DFT results

Q: What does r²SCAN+U+rVV10 give for manganese(II) fluorosulfate (space group No. 147)?
A: The bulk modulus is 20 GPa.